{"formula": "Rh1 Sc1 Te1", "sg": "F-43m", "xc": "OFR2", "calculated smallest direct gap [eV]": 0.671}
{"formula": "Ca2 Mg1 Se3", "sg": "P-3m1", "case": "on the lattice of Ca2MgS3", "xc": "GW (G₀W₀@LDA)", "calculated smallest direct gap [eV]": 4.199}